crystal & symmetry & method & result & measured \\
\hline
RbTlGeS$_3$ & C2/m & r2SCAN+rVV10 & ρ$_{calc}$ 4.49 g/cc; energy above the lowest-energy combination of other phases -7 meV/atom; cohesion energy 3.57 eV/atom & - \\
CoSn$_4$ & P4/nbm & r2SCAN+rVV10 & ρ$_{calc}$ 8.09 g/cc; cohesion energy 3.72 eV/atom; DOS(E$_F$) 0.368 per eV per atom & - \\
Sc$_4$Co$_7$Ge$_6$ & Im$\bar{3}$m & DFT-r2SCAN & ρ$_{calc}$ 7.18 g/cc; energy above the lowest-energy combination of other phases -27 meV/atom; cohesion energy 4.80 eV/atom; DOS(E$_F$) 0.30 per eV per atom & - \\
YAl$_3$Ge$_3$ & P6$_3$/mmc & DFT-r2SCAN & ρ$_{calc}$ 4.22 g/cc; energy above the lowest-energy combination of other phases 31 meV/atom; cohesion energy 4.11 eV/atom; DOS(E$_F$) 0.12 per eV per atom & - \\
InGeO$_3$ & P$\bar{3}$1m & r2SCAN+rVV10 & ρ$_{calc}$ 5.40 g/cc; energy above the lowest-energy combination of other phases 118 meV/atom; cohesion energy 4.73 eV/atom & - \\
ThPt$_2$ & I4/mmm & DFT-r2SCAN & ρ$_{calc}$ 16.35 g/cc; energy above the lowest-energy combination of other phases -63 meV/atom; cohesion energy 7.09 eV/atom; DOS(E$_F$) 0.29 per eV per atom & - \\
CsMgSbTe$_3$ & Cmc2$_1$ & r2SCAN+rVV10 & ρ$_{calc}$ 4.93 g/cc; energy above the lowest-energy combination of other phases 18 meV/atom; cohesion energy 2.93 eV/atom & - \\
Ag$_3$TeSe & R32 & DFT-r2SCAN & ρ$_{calc}$ 7.46 g/cc; energy above the lowest-energy combination of other phases 40 meV/atom; cohesion energy 2.75 eV/atom; DOS(E$_F$) 0.18 per eV per atom & - \\
Rh$_6$Zn$_5$Ga & C2/m & DFT-r2SCAN & ρ$_{calc}$ 10.54 g/cc; energy above the lowest-energy combination of other phases -1 meV/atom; cohesion energy 4.09 eV/atom; DOS(E$_F$) 0.40 per eV per atom & - \\
Ba$_2$ZnTeO$_6$ & R$\bar{3}$m & DFT-r2SCAN & ρ$_{calc}$ 6.63 g/cc; energy above the lowest-energy combination of other phases -41 meV/atom; cohesion energy 4.69 eV/atom & - \\
Tm$_2$Ru & I4/mcm & DFT-r2SCAN & ρ$_{calc}$ 10.64 g/cc; energy above the lowest-energy combination of other phases 24 meV/atom; DOS(E$_F$) 0.51 per eV per atom & - \\
Au$_3$PTe$_4$ & Pmn2$_1$ & r2SCAN+rVV10 & ρ$_{calc}$ 8.17 g/cc; energy above the lowest-energy combination of other phases 199 meV/atom; cohesion energy 3.01 eV/atom; DOS(E$_F$) 0.08 per eV per atom & - \\
Ag$_2$S & Cmcm & r2SCAN+rVV10 & ρ$_{calc}$ 7.09 g/cc; energy above the lowest-energy combination of other phases -46 meV/atom; cohesion energy 3.25 eV/atom & Ag2S (P21/c): cohesive energy = 3.03 eV per atom (heats of formation); Ag2S (acanthite, P21/c): density = 7.2 g/cm³ (printed as specific gravity) \\
Bi$_{10}$Te$_3$ & R$\bar{3}$m & r2SCAN+rVV10 & ρ$_{calc}$ 8.95 g/cc; energy above the lowest-energy combination of other phases 9 meV/atom; cohesion energy 2.62 eV/atom; DOS(E$_F$) 0.05 per eV per atom & - \\
Mn$_3$SiC & Cmcm & DFT-r2SCAN & ρ$_{calc}$ 6.24 g/cc; energy above the lowest-energy combination of other phases -1 meV/atom; cohesion energy 4.63 eV/atom; DOS(E$_F$) 0.35 per eV per atom & - \\
Sr$_2$Mn(CO$_3$)F$_5$ & P2$_1$/c & r2SCAN+U & ρ$_{calc}$ 3.96 g/cc; energy above the lowest-energy combination of other phases 10 meV/atom & - \\
SrAgP & P6$_3$/mmc & DFT-r2SCAN & ρ$_{calc}$ 5.38 g/cc; energy above the lowest-energy combination of other phases -56 meV/atom; cohesion energy 3.58 eV/atom & - \\
BaTh3As4 & R-3m & r2SCAN+rVV10 & ρ$_{calc}$ 8.08 g/cc; energy above the lowest-energy combination of other phases 6 meV/atom; cohesion energy 5.76 eV/atom; DOS(E$_F$) 0.38 per eV per atom & - \\
Ca2Pd3 & Immm & DFT-r2SCAN & ρ$_{calc}$ 6.34 g/cc; energy above the lowest-energy combination of other phases 7 meV/atom; cohesion energy 3.99 eV/atom; DOS(E$_F$) 0.31 per eV per atom & - \\
Sc5Ir4Si10 & P4/mbm & DFT-r2SCAN & ρ$_{calc}$ 6.80 g/cc; energy above the lowest-energy combination of other phases -10 meV/atom; cohesion energy 5.91 eV/atom; DOS(E$_F$) 0.37 per eV per atom & - \\
SrTe3O8 & P42/m & r2SCAN+rVV10 & ρ$_{calc}$ 6.32 g/cc; energy above the lowest-energy combination of other phases -44 meV/atom; cohesion energy 4.29 eV/atom & - \\
MgAg$_3$Al & P2$_1$/c & DFT-r2SCAN & ρ$_{calc}$ 7.32 g/cc; energy above the lowest-energy combination of other phases 23 meV/atom; cohesion energy 2.90 eV/atom; DOS(E$_F$) 0.29 per eV per atom & - \\
Hf$_2$PbC MAX phase & - & DFT-r2SCAN & ρ$_{calc}$ 13.34 g/cc; energy above the lowest-energy combination of other phases -41 meV/atom; cohesion energy 6.56 eV/atom; DOS(E$_F$) 0.36 per eV per atom & - \\
MgMoN$_2$ & P6$_3$/mmc & DFT-r2SCAN & ρ$_{calc}$ 6.38 g/cc; energy above the lowest-energy combination of other phases -217 meV/atom; cohesion energy 5.30 eV/atom & - \\